Computed values

r2SCAN+D3(BJ) gives ZnSe a calculated smallest valence-to-conduction band gap at the same k-point of 1.939 eV. In the lab, ZnSe (F-43m) shows a band gap of 2.58 eV (298 K).

PET-OMat-S (machine-learned potential) predicts that W₂Co₃Ir in R3̄m, #166 has a Θ_D (elastic) of 391.5 K.

DFT-r2SCAN predicts that a (110)-oriented surface of InSb (7.0 Å film) has an ionization potential of 4.8 eV. Experimentally, it has an ionisation energy of 4.77 eV (single crystal, (110) face, 300 K, p-type, 5e14 cm-3, photoelectric emission).

DFT-r2SCAN predicts that a (112̄0)-oriented surface of Hg₄ZnSeTe₄ in R3m, #160 (6.7 Å film) (remark: doubtful: it includes the strain energy of another functional's geometry) has a surface energy γ of 0.2 J m⁻².

DFT-HSE06 gives InN a calculated electronic band gap of 0.7 eV. Experimentally, InN (P63mc) has a band gap of 0.7 eV (wurtzite, 298 K, approximate).

DFT-PBE predicts that the (110) surface of HfZrZn in I4mm (9.1 Å film) has a vacuum work function of 4.2 eV.

DFT-PBE gives the (10-10) surface of Ti in P6/mmm (10.6 Å film) a vacuum work function of 3.5 eV. Experimentally, Ti (P63/mmc) has a work function of 4.33 eV (clean surface in vacuum).

r2SCAN+rVV10 gives a (010)-oriented surface of ZrNb₂CN₂ in Immm, #71 (9.0 Å film) (remark: doubtful: it includes the strain energy of another functional's geometry) a surface energy γ of 1.8 J m⁻².

PBE+D3(BJ) predicts that As incorporated on the Te sublattice in InGaSeTe in P6̄m2, #187 (1 in 8) has a substitutional energy of 0.8 eV.

DFT-PBEsol predicts that AgBiTeCl₂ in Cmcm, #63 has a calculated density of 6.168 g/cm^3, an average nearest-neighbour interatomic distance of 2.788 Å, a lattice parameter a of 4.200 Å, a unit-cell parameter b of 14.91 Å, a lattice parameter c of 8.863 Å and a mean interatomic distance between tellurium and its 4 nearest neighbouring atoms of 2.782 Å.

DFT-PBE predicts that Pt3Al4 in C2/m has an E_form of -0.8 eV/atom.

MACE-MPA-0 (machine-learned potential) gives C incorporated on the N sublattice (site 5 of 8) in GeSi₅N₈ in Pm, #6 (1 in 16) a substitutional energy of 2.7 eV.

SevenNet-l3i5 (machine-learned potential) gives W₂MoSi₆ in C2/m, #12 a mean atomic volume of 14 Å³/atom.

DFT-PBEsol gives a neutral O vacancy (next to 2 Nb) in K2TaNbO6 in P4/mmm (30-atom cell, from the pure elements) an E_f of 5.3 eV.

DFT (LDA) gives Cd incorporated on the In sublattice (site 1 of 5) in In₅GaP₆ in Pm, #6 (1 in 10) a lattice parameter a of 7.019 Å, a unit-cell parameter b of 4.045 Å, a lattice parameter c of 10.00 Å, an average of the 4 shortest interatomic distances from the doping site of 2.492 Å and a per-atom volume change ΔV/V_0 of -0.443 %.

PBE+D3(BJ) predicts that a 2D sheet of ZrTe₂ in P3̄m1, #164 (5 layers) has a mean density of states in a window of roughly ±0.2 eV centred on E_F of 0.338 states/eV per atom.